formula	symmetry	method	remark	result
NbRhCoNi3	R3m	PET-OMat-S (machine-learned potential)	not the ground state	polycrystalline shear modulus in the Voigt-Reuss-Hill approximation 102.3 GPa; VRH Young's modulus 263.8 GPa; maximum phonon frequency at Γ (simulation cell) 406.0 cm⁻¹; mixing energy relative to NbRhNi4 and NbRhCo4 in the F-43m structure 17.00 meV/atom; polycrystalline Poisson's ratio ν (Hill average) 0.289; polycrystalline longitudinal sound velocity 5.973 km s⁻¹
tetragonal ordered IrNiGe0.5Si0.5	P4mm	PET-OMat-S (machine-learned potential)	-	polycrystalline shear modulus in the Voigt-Reuss-Hill approximation 68.20 GPa; VRH Young's modulus 185.0 GPa; single-crystal elastic constant C11 259.2 GPa; single-crystal elastic constant C12 185.3 GPa; single-crystal elastic constant C13 176.3 GPa; single-crystal elastic constant C33 355.9 GPa
rhombohedral ordered Sn0.5Ge0.3Si0.2	R3m	SevenNet-0 (machine-learned potential)	-	polycrystalline shear modulus in the Voigt-Reuss-Hill approximation 12.85 GPa; VRH Young's modulus 35.27 GPa; single-crystal elastic constant C11 58.92 GPa; single-crystal elastic constant C12 35.98 GPa; single-crystal elastic constant C13 38.60 GPa; single-crystal elastic constant C33 74.72 GPa
cubic Zn-Rh compound Zn7Rh	Fm-3m	PET-OMat-S (machine-learned potential)	-	polycrystalline shear modulus in the Voigt-Reuss-Hill approximation 34.57 GPa; VRH Young's modulus 93.59 GPa; single-crystal elastic constant C11 131.1 GPa; single-crystal elastic constant C12 94.29 GPa; single-crystal elastic constant C44 52.65 GPa; polycrystalline Poisson's ratio ν (Hill average) 0.354
monoclinic ordered In0.25Al0.75As0.5Sb0.25P0.25	Pm	PET-MAD-S 1.6 (machine-learned potential)	-	polycrystalline shear modulus in the Voigt-Reuss-Hill approximation 32.55 GPa; VRH Young's modulus 83.08 GPa; polycrystalline Poisson's ratio ν (Hill average) 0.276; Vickers hardness H_V from an empirical formula 4.916 GPa; polycrystalline longitudinal sound velocity 5.060 km s⁻¹; v_t (polycrystal) 2.814 km s⁻¹
NbW3CN3	P-6m2	PET-OMAD-S (machine-learned potential)	-	polycrystalline shear modulus in the Voigt-Reuss-Hill approximation 181.9 GPa; VRH Young's modulus 466.0 GPa; single-crystal elastic constant C11 567.0 GPa; single-crystal elastic constant C12 209.4 GPa; single-crystal elastic constant C13 242.8 GPa; single-crystal elastic constant C33 688.8 GPa
orthorhombic Fr2CuAgTiTe4	C222	PET-MAD-S 1.6+D3(BJ) (machine-learned potential)	-	polycrystalline shear modulus in the Voigt-Reuss-Hill approximation 14.38 GPa; VRH Young's modulus 36.02 GPa; maximum phonon frequency at Γ (simulation cell) 271.2 cm⁻¹; mixing energy relative to Fr2Cu2TiTe4 and Fr2Ag2TiTe4 in the C222 structure 0.438 meV/atom; polycrystalline Poisson's ratio ν (Hill average) 0.252; polycrystalline longitudinal sound velocity 2.634 km s⁻¹
LiCuAl2SeTe3	P1	CAM-B3LYP	-	polycrystalline shear modulus in the Voigt-Reuss-Hill approximation 23.89 GPa; VRH Young's modulus 60.48 GPa; maximum phonon frequency at Γ (simulation cell) 359.9 cm⁻¹; mixing energy relative to Cu2Al2SeTe3 and Li2Al2SeTe3 in the C2 structure 4.889 meV/atom; polycrystalline Poisson's ratio ν (Hill average) 0.266; polycrystalline longitudinal sound velocity 4.093 km s⁻¹
hexagonal Ba-Cd-Pb compound BaCdPb	P6_3/mmc	HSE06	-	polycrystalline shear modulus in the Voigt-Reuss-Hill approximation 21.74 GPa; VRH Young's modulus 51.97 GPa; single-crystal elastic constant C11 76.05 GPa; single-crystal elastic constant C12 18.82 GPa; single-crystal elastic constant C13 15.51 GPa; single-crystal elastic constant C33 30.03 GPa
orthorhombic ordered Hf0.5Zr0.5Al	Amm2	PET-OMAD-S (machine-learned potential)	-	polycrystalline shear modulus in the Voigt-Reuss-Hill approximation 64.52 GPa; VRH Young's modulus 160.5 GPa; polycrystalline Poisson's ratio ν (Hill average) 0.244; polycrystalline longitudinal sound velocity 5.171 km s⁻¹; v_t (polycrystal) 3.010 km s⁻¹; Debye temperature from elastic wave velocities 373.4 K
Cd2HgZn3Te6	P3m1	Stillinger-Weber (force field)	-	polycrystalline shear modulus in the Voigt-Reuss-Hill approximation 19.31 GPa; VRH Young's modulus 51.12 GPa; single-crystal elastic constant C11 81.37 GPa; single-crystal elastic constant C12 37.65 GPa; single-crystal elastic constant C13 31.54 GPa; single-crystal elastic constant C33 72.64 GPa
rhombohedral MgBe2Zn2Se5 (magnesium beryllium zinc selenide)	R3m	PET-OMAD-S (machine-learned potential)	-	polycrystalline shear modulus in the Voigt-Reuss-Hill approximation 27.47 GPa; VRH Young's modulus 71.95 GPa; single-crystal elastic constant C11 104.2 GPa; single-crystal elastic constant C12 41.68 GPa; single-crystal elastic constant C13 36.83 GPa; single-crystal elastic constant C33 129.9 GPa
tetragonal BiInO2S	P4mm	SevenNet-l3i5 (machine-learned potential)	-	polycrystalline shear modulus in the Voigt-Reuss-Hill approximation 22.70 GPa; VRH Young's modulus 62.24 GPa; single-crystal elastic constant C11 135.2 GPa; single-crystal elastic constant C12 82.17 GPa; single-crystal elastic constant C13 45.54 GPa; single-crystal elastic constant C33 116.6 GPa
Sc4Si3GeO14	Pm	MACE-MPA-0 (machine-learned potential)	-	polycrystalline shear modulus in the Voigt-Reuss-Hill approximation 61.94 GPa; VRH Young's modulus 156.6 GPa; polycrystalline Poisson's ratio ν (Hill average) 0.264; polycrystalline longitudinal sound velocity 7.367 km s⁻¹; v_t (polycrystal) 4.171 km s⁻¹; Debye temperature from elastic wave velocities 605.1 K
triclinic CaZn2Al2Se6 (calcium zinc aluminum selenide)	P1	PET-OMAD-S (machine-learned potential)	-	polycrystalline shear modulus in the Voigt-Reuss-Hill approximation 15.34 GPa; VRH Young's modulus 40.02 GPa; polycrystalline Poisson's ratio ν (Hill average) 0.304; polycrystalline longitudinal sound velocity 3.643 km s⁻¹; v_t (polycrystal) 1.932 km s⁻¹; Debye temperature from elastic wave velocities 217.9 K
rhombohedral ordered AgMg0.5Hg0.5F3	R-3	PBEsol	-	polycrystalline shear modulus in the Voigt-Reuss-Hill approximation 12.02 GPa; VRH Young's modulus 33.99 GPa; polycrystalline Poisson's ratio ν (Hill average) 0.414; polycrystalline longitudinal sound velocity 3.472 km s⁻¹; v_t (polycrystal) 1.330 km s⁻¹
Tl2PdF3Br	Amm2	SevenNet-l3i5 (machine-learned potential)	-	polycrystalline shear modulus in the Voigt-Reuss-Hill approximation 5.38 GPa; VRH Young's modulus 14.05 GPa; maximum phonon frequency at Γ (simulation cell) 434.9 cm⁻¹; polycrystalline Poisson's ratio ν (Hill average) 0.305; polycrystalline longitudinal sound velocity 1.725 km s⁻¹; v_t (polycrystal) 0.914 km s⁻¹
rhombohedral ordered PbCdS0.5Se1.5	R3m	SevenNet-l3i5 (machine-learned potential)	-	polycrystalline shear modulus in the Voigt-Reuss-Hill approximation 18.20 GPa; VRH Young's modulus 48.76 GPa; single-crystal elastic constant C11 73.01 GPa; single-crystal elastic constant C12 45.47 GPa; single-crystal elastic constant C13 37.01 GPa; single-crystal elastic constant C33 71.74 GPa
monoclinic In3Ga3Sb5P	Cm	PBEsol	-	polycrystalline shear modulus in the Voigt-Reuss-Hill approximation 25.12 GPa; VRH Young's modulus 64.32 GPa; maximum phonon frequency at Γ (simulation cell) 315.2 cm⁻¹; mixing energy relative to InGaP2 and InGaSb2 in the Cm structure 33.27 meV/atom; polycrystalline Poisson's ratio ν (Hill average) 0.280; Vickers hardness H_V from an empirical formula 3.794 GPa
triclinic Cu2GaBTe3Se	P1	PET-MAD-S 1.6 (machine-learned potential)	-	polycrystalline shear modulus in the Voigt-Reuss-Hill approximation 32.33 GPa; VRH Young's modulus 82.56 GPa; maximum phonon frequency at Γ (simulation cell) 487.7 cm⁻¹; mixing energy relative to Cu2GaBSe4 and Cu2GaBTe4 in the I-4 structure 14.02 meV/atom; polycrystalline Poisson's ratio ν (Hill average) 0.277; polycrystalline longitudinal sound velocity 4.175 km s⁻¹
Pb3Zr2SnO9	P3m1	SevenNet-0+D3(BJ) (machine-learned potential)	-	polycrystalline shear modulus in the Voigt-Reuss-Hill approximation 41.47 GPa; VRH Young's modulus 112.0 GPa; single-crystal elastic constant C11 220.9 GPa; single-crystal elastic constant C12 92.13 GPa; single-crystal elastic constant C13 80.57 GPa; single-crystal elastic constant C33 185.5 GPa
monoclinic ordered Sn0.5Si0.5PbO4	P2/m	PBEsol	-	polycrystalline shear modulus in the Voigt-Reuss-Hill approximation 68.91 GPa; VRH Young's modulus 182.4 GPa; polycrystalline Poisson's ratio ν (Hill average) 0.324; polycrystalline longitudinal sound velocity 5.765 km s⁻¹; v_t (polycrystal) 2.943 km s⁻¹; Debye temperature from elastic wave velocities 428.9 K
monoclinic La3BiSe3 (lanthanum bismuth selenide)	C2/m	SevenNet-l3i5+D3(BJ) (machine-learned potential)	-	polycrystalline shear modulus in the Voigt-Reuss-Hill approximation 13.21 GPa; VRH Young's modulus 34.84 GPa; polycrystalline Poisson's ratio ν (Hill average) 0.319; polycrystalline longitudinal sound velocity 2.923 km s⁻¹; v_t (polycrystal) 1.507 km s⁻¹; Debye temperature from elastic wave velocities 153.3 K
tetragonal Nb-Zn-In compound NbZnIn2	P4/mmm	MACE-MPA-0 (machine-learned potential)	-	polycrystalline shear modulus in the Voigt-Reuss-Hill approximation 46.82 GPa; VRH Young's modulus 121.8 GPa; single-crystal elastic constant C11 136.7 GPa; single-crystal elastic constant C12 75.03 GPa; single-crystal elastic constant C13 87.49 GPa; single-crystal elastic constant C33 145.7 GPa